Simulation summary

[r²SCAN+D3(BJ)] C₇H₅Br₂NO₂ (P1̄), -1.5% [001] uniaxial strain (remark: doubtful): me* = 5.66 m_0